## rhombohedral In₇P₄Sb₃ [R3m, No. 160]
PET-OMAD-S (machine-learned potential) results
bulk modulus: 52 GPa